Q: What does transition-state theory on optB88-vdW//r2SCAN+rVV10 give for the reaction Ru(tmm)(CO)3 → Ru(tmm)(CO)2* + CO* (Ru(tmm)(CO)3 = tricarbonyl(trimethylenemethane)ruthenium) at a full inhibitor layer of p-toluidine (bound by toluidine → C7H8N* + ½ H2; 5.6 per nm²) on bare TiN(100) (1.78 nm² cell, gas at 10 Pa) (remark: not checked against measurements; a surface atom is drawn up, over an unknown barrier; from a constrained structure, not a true saddle; its electronic state is in doubt; the final products' energy is unknown; with estimated vibrations)?
A: The log10 of the net rate per site in s⁻¹ at 150 °C, ignoring competing reactions is -75.4, the log10 of the net rate per site in s⁻¹ at 250 °C, ignoring competing reactions is -61.5 and the log10 of the net rate per site in s⁻¹ at 350 °C, ignoring competing reactions is -51.9.

Task: estimate the transition-state theory on optB88-vdW//r2SCAN+rVV10 result for the reaction O-H* + Hf(NMe2)4 → O-Hf(NMe2)3* + HNMe2 (Hf(NMe2)4 = tetrakis(dimethylamido)hafnium) at a full inhibitor layer of aniline (bound by aniline + OH* → C6H6N* + H2O; 4.6 per nm²), less one molecule per cell, on HfO2(-111) (monoclinic, hydroxylated, terminal OH 2.3/nm², bridging OH 2.3/nm²) (10 Pa gas pressure, 1.31 nm² cell) (remark: not checked against measurements; a higher saddle may lie on the way; from a constrained structure, not a true saddle; with estimated vibrations).
Answer: Arrhenius activation energy at 250 °C, relative to the adsorbed state 3.58 eV, log k (base 10, k in s⁻¹) for the surface reaction from the adsorbed state at 250 °C -27.9 and log10 of the reactive sticking coefficient at 250 °C -39.0

Task: estimate the transition-state theory on optB88-vdW//r2SCAN+rVV10 result for the reaction [C8H20NSi]* + Ru(EtCp)2 → EtCp* + [C8H20NSi]Ru(EtCp)* (Ru(EtCp)2 = bis(ethylcyclopentadienyl)ruthenium) at a full inhibitor layer of (tert-butyl)(dimethylamino)dimethylsilane (bound by SiMe2(tBu)(NMe2) → SiC8H20N* + ½ H2; 1.9 per nm²) on bare Ru(0001) (1.57 nm² cell, gas at 10 Pa) (remark: not checked against measurements; from a constrained structure, not a true saddle; with estimated vibrations).
Answer: log k (base 10, k in s⁻¹) for the surface reaction from the adsorbed state at 250 °C -40.9

Task: estimate the transition-state theory on r2SCAN+rVV10 result for tetrakis(dimethylamido)hafnium adsorbed on a full inhibitor layer of (dimethylamino)trimethylsilane (bound by SiMe3(NMe2) → SiC3H9* + C2H6N*; 1.2 per nm²), less one molecule per cell, on W(110), with half a layer of O in threefold hollows (2×1) (1.70 nm² cell) (remark: not checked against measurements; with estimated vibrations).
Answer: Arrhenius E_des for intact molecular desorption at 250 °C 2.81 eV, log₁₀ of the Arrhenius prefactor for desorption of the intact molecule, in s⁻¹, at 250 °C 24.1, log10[k_des,mol (s⁻¹)] at 150 °C -9.4, log10[k_des,mol (s⁻¹)] at 250 °C -3.0 and log10[k_des,mol (s⁻¹)] at 350 °C 1.4

Q: What does transition-state theory on ωB97M-V//r2SCAN+rVV10 give for the reaction O-H* + Ir(MeCp)(chd) → O-Ir(MeCp)(chd·H)* (Ir(MeCp)(chd) = (1,3-cyclohexadiene)(methylcyclopentadienyl)iridium) at a full inhibitor layer of (dimethylamino)trimethylsilane (bound by SiMe3(NMe2) + H* → SiC3H9* + C2H7N; 2.8 per nm²), less one molecule per cell, on amorphous SiO2 with 4.1 OH per nm² (1.45 nm² cell, gas at 10 Pa) (remark: not checked against measurements; one patch of a glass that a learned potential made; the product can fall back, so it assumes a further step that takes 1 s; the slab has a lower form; with estimated vibrations)?
A: The log10 of the net rate per site in s⁻¹ at 150 °C, ignoring competing reactions is -20.5, the log10 of the net rate per site in s⁻¹ at 250 °C, ignoring competing reactions is -19.5 and the log10 of the net rate per site in s⁻¹ at 350 °C, ignoring competing reactions is -18.8.

Task: estimate the transition-state theory on rev-vdW-DF2//r2SCAN+rVV10 result for bis(acetylacetonato)dioxomolybdenum adsorbed on clean (111) facet of Cu (cell footprint 1.48 nm²) (remark: this method missed its lab check on desorption).
Answer: Arrhenius E_des for intact molecular desorption at 250 °C 1.31 eV, log10[k_des,mol (s⁻¹)] at 150 °C 3.5, log10[k_des,mol (s⁻¹)] at 250 °C 6.5, log10[k_des,mol (s⁻¹)] at 350 °C 8.5 and log10[k_des,mol (s⁻¹)] at 450 °C 10.0